Simulation summary

clean (110)-oriented InAs surface, C atom (in C2H5; bonded to 2 H and C, and to In of the surface) of the adsorbed product of the step ZnEt2 → ZnEt* + Et*, adsorbate coverage of 0.64 per nm² by HSE06 ΔSCF on r2SCAN+rVV10 geometries (remark: not checked against measurements; the product may have lower forms) → C 1s XPS binding-energy shift relative to C bonded to 3 H and C in gaseous diethylzinc (DEZ) -2.41 eV
hexagonal NTa [P$\bar{6}$2m], bound B–vacancy pair, with the vacancy on the Ta site,, most stable of the inequivalent Ta sites, B next to 2 N, Ta vacancy formation counted, B source B$_2$H$_6$ → H$_2$, removed Ta referenced to pure Ta by r2SCAN+rVV10 on rescaled r2SCAN geometries (remark: not checked against measurements) → solution energy without ZPE correction 4.36 eV, heat of solution with the ZPE correction calculated in r2SCAN 4.02 eV